B3LYP predicts that C<sub>2</sub>F<sub>2</sub>N<sub>2</sub>SSeSn<sub>2</sub> in Pmn2<sub>1</sub>, #31 (remark: doubtful: it includes the strain energy of another functional's geometry) has an alloy formation enthalpy from the Pnma parent compounds SnSCNF and SnSeCNF of 0.091 meV atom⁻¹.